{"compound": "BaPbAlSbO6", "space_group": "F-43m", "system": "(110) surface", "method": "r2SCAN meta-GGA", "ionization potential [eV]": 5.78}
{"compound": "copper(II) bisulfate(011)", "space_group": "P2_1/c, #14", "method": "r2SCAN+U+rVV10", "ionization potential [eV]": 8.67}
{"compound": "KBeSb", "space_group": "P4/nmm", "system": "(001) surface", "method": "r2SCAN+rVV10", "ionization potential [eV]": 1.56}
{"compound": "K3Sr2Ca2Bi3F20(001)", "space_group": "I4_1/amd, #141", "method": "r2SCAN meta-GGA", "ionization potential [eV]": 6.95}
{"compound": "ordered AlSb0.5P0.5(110)", "space_group": "I-42d, #122", "method": "r2SCAN meta-GGA", "ionization potential [eV]": 5.48}
{"compound": "ordered Mg0.8Zn0.2S(203)", "space_group": "P2/m, #10", "method": "r2SCAN+rVV10", "ionization potential [eV]": 5.53}
{"compound": "SbAs3Se6(10-2)", "space_group": "P2_1/m, #11", "method": "r2SCAN+rVV10", "ionization potential [eV]": 5.12}
{"compound": "K2Ge2O5", "space_group": "P21/c", "system": "(001) surface", "method": "r2SCAN meta-GGA", "ionization potential [eV]": 4.39}
{"compound": "CuGa3As2Te2(001)", "space_group": "P-4m2, #115", "method": "r2SCAN+rVV10", "ionization potential [eV]": 5.37}
{"compound": "Cd3TeSe2", "space_group": "I-4m2", "system": "(116) surface", "method": "r2SCAN+rVV10", "ionization potential [eV]": 5.78}
{"compound": "AcSCl(110)", "space_group": "F-43m, #216", "method": "r2SCAN+rVV10", "ionization potential [eV]": 5.32}
{"compound": "Y2AuAlO5(10-10)", "space_group": "P31m, #157", "method": "r2SCAN meta-GGA", "ionization potential [eV]": 4.50}